DFT-r2SCAN predicts that monoclinic CoAl3 (#12) has a states at the Fermi level of 0.24 per eV per atom.